DFT results

formula, symmetry, functional, calculated bandgap [eV]
CrPdAgF6, Cm, r2SCAN+U, 1.94
YLa3Te6, R-3c, HSE06, 1.48
Rb2ThF6, P-62m, HSE06, 8.72
K2NaAlH6, Fm-3m, r2SCANh, 3.67